r2SCAN+rVV10 run on Si(nPr)Cl3 adsorbed on W(110), with half a layer of O in threefold hollows (2×1), coverage 0.88 × 10¹⁴ cm⁻², molecular state (remark: at best metastable, as a reacted form is lower in r2SCAN+rVV10) finished: shortest bond from adsorbate Cl to surface W = 3.32 Å, largest change in Si-Cl bond length on adsorption = 0.022 Å